First-principles data

formula	case	functional	remark	¹⁷O quadrupole coupling constant (C_Q) [MHz]	asymmetry parameter of the nuclear quadrupole interaction
amorphous InGaZnO4 of low density (5.24 g/cm³)	O atom (neighbours Ga at 1.83 Å (which has 4 O), Zn at 1.90 Å (3 O), In at 2.07 Å (6 O); 2.95 Å from the defect) at an O vacancy holding one H (charge -1; as H on metal; the missing O was bonded to 2 Ga and 2 Zn; nearest metals Ga at 1.8 Å, Zn at 2.5 Å, Ga at 2.9 Å, In at 3.3 Å and Zn at 3.5 Å)	LAK on r2SCAN geometries	such values missed their lab check; a learned potential made the glass; it may ionize in a larger cell; metals trap two of the electrons, and in HSE06 such forms are almost never as stable as charge +1; includes a lasting rearrangement of the glass	3.81	0.47